First-principles data

C24H12I4N2 (space group P-1) / r2SCAN+rVV10 / mean C Bader volume: 11.4 Å³ / mean H Bader volume: 6.7 Å³ / mean N Bader volume: 15.5 Å³ / mean I Bader volume: 41.8 Å³
RbAgSO4 (space group P31c) / HSE06 hybrid DFT / calculated band-gap energy: 4.55 eV